wurtzite-type GaN with zinc substituted on 8.33% and silicon on 8.33% of the cation sites, fully relaxed, single Ga40Zn4Si4N48 SQS by GGA-PBEsol (remark: not checked against measurements) → static permittivity perpendicular to c (at fixed strain) 10.40, static permittivity along c (at fixed strain) 11.59
elementary step N(CH3)2* + NH3* → HN(CH3)2* + NH2* on Hf/N-terminated HfN(100) by r2SCAN+rVV10//rev-vdW-DF2 (remark: not checked against measurements; the program warned about an electronic state) → reaction energy (each species adsorbed separately) -0.01 eV
gaseous AlMe(NEt2), name: (diethylamido)(methyl)aluminium by ωB97X-D3(BJ) → Hirshfeld charge on the Al atom 0.35 e, Hirshfeld charge on the methyl ligand -0.17 e, Hirshfeld charge on the diethylamido ligand -0.18 e, Hirshfeld spin population on the Al atom 0.80, Hirshfeld spin population on the methyl ligand 0.12, Hirshfeld spin population on the diethylamido ligand 0.08
gaseous tricarbonyl(2,3-dimethylbutadiene)ruthenium (Ru(dmbd)(CO)3), Ru atom (bonded to 7 C), molecule in vacuo by HSE06 ΔSCF on r2SCAN+rVV10 geometries (remark: its lab check passed, but lacked some of these elements; less sure for a transition metal in a compound) → core-level Ru 3d5/2 binding-energy shift (relative to Ru bonded to 10 C in gaseous RuCp2) 1.49 eV
reactant adduct in the vapor-phase protolysis step TaCl5 + CH3OH → Ta(CH3O)Cl4 + HCl, S = 0 by r2SCAN-D4//ωB97X-D3(BJ) (remark: not checked against measurements) → enthalpy at 298 K relative to the separated reactants -84.2 kJ/mol
Ir [Fm-3m], free-standing 0.68 nm thick (110) film, 5 atomic layers, with 9.5 N atoms/nm² adsorbed in an ordered layer on the top face by PBEsol on rescaled r2SCAN geometries (remark: this method missed its lab check on elements' work functions) → work function (mean of the top and bottom faces) 5.16 eV
pristine C54 TiSi2(001), Cl atom (bonded to Si, and to Ti of the surface; Cl-Si 2.17 Å, Cl-surface Ti 2.64 Å) of intact adsorbed Si2Cl6, coverage 0.64 × 10¹⁴ cm⁻² by RPBE ΔSCF on r2SCAN+rVV10 geometries (remark: not checked against measurements; the thin slab distorts; the surface is metastable, as it has a lower form; partly dissociated, with a bond stretched by over 18%; at best metastable, as a reacted form is lower; a bond of the surface opens) → core-level Cl 2p3/2 binding-energy shift (relative to Cl bonded to Si in gaseous Si2Cl6, after adding the adsorbate-free surface's work function) -2.81 eV
gaseous AlCl(OMe)⁻, singlet, anion of: chloro(methoxo)aluminium by ωB97X-D3(BJ) → Hirshfeld charge on the Al atom -0.12 e, Hirshfeld charge on the Cl atom -0.44 e, Hirshfeld charge on the methoxo ligand -0.44 e
splitting of adsorbed O2 into 2 adsorbed oxygen atoms on the ruthenium (0001) surface bearing 1.9 acetylacetonate groups per square nanometer, 1.59 nm² cell, acac: acetylacetonate by rev-vdW-DF2 (remark: this method missed its lab check on clean surfaces' barriers; no saddle, as the path falls straight to the products) → energy of the proposed path's top above the separately adsorbed products 3.36 eV
initially clean amorphous InGaZnO4 after adsorption of 0.9 HCl/nm², 1.16 nm² supercell by rev-vdW-DF2//r2SCAN+rVV10 (remark: one patch of a glass that a learned potential made) → shift of the vacuum level from the unmodified surface (against the potential deep in the slab) -0.09 eV
single substitutional Zn impurity in the surface plane of Pd(100) by rev-vdW-DF2 → height of Zn above the clean surface's top atoms -0.08 Å, displacement of Zn from the lattice site 0.08 Å, distance from Zn to the nearest Pd 2.67 Å, Bader charge of Zn 0.44 e, largest displacement of a host atom 0.03 Å
YAG (Y3Al5O12) [Ia-3d], Mo substituting for Al, site 16a, first shell 6 × O at 1.92 Å on average, μ_i = μ_i(elemental) by rev-vdW-DF2 with HSE06 band edges (remark: not checked against measurements) → formation energy with Fermi level in mid gap 4.38 eV, most stable charge with Fermi level in mid gap 1 e
gas-phase reaction Rh2Cl2(CO)4 → 2 RhCl(CO)2 by RPBE//PBE0-D3(BJ) (remark: not checked against measurements) → dissociation enthalpy at 298 K 161.2 kJ/mol
diamond cubic Si, Pt at a substitutional site adjacent to Ga at a substitutional site, net spin moment: 0 μB for charge +1, 1 μB for charge 0 by r²SCAN (remark: such barriers missed their lab check, and real ones can be far lower) → Marcus capture barrier (electron capture at charge +1) 0.40 eV, classical capture barrier from the configuration-coordinate curves (hole capture at charge 0) 0.11 eV, Marcus capture barrier (hole capture at charge 0) 0.10 eV
HfCl4 adsorption on Ge(100)-2×1 with a single H on each atom of every dimer, adsorbed without dissociation, 0.78/nm² by r2SCAN+rVV10 → deformation energy of the surface 0.03 eV, deformation energy of the adsorbate 0.13 eV, interaction energy of the deformed adsorbate and surface -0.72 eV, nonlocal dispersion term of the adsorption energy -0.40 eV, zero-point energy change on adsorption 0.01 eV, highest harmonic wavenumber of the adsorbate 385 cm-1
O⁻ formation from gas-phase IrO2I2⁻ by neutral loss of IrOI2 by ωB97M-V//ωB97X-D3(BJ) (remark: not checked against measurements) → dissociation energy at 0 K 5.82 eV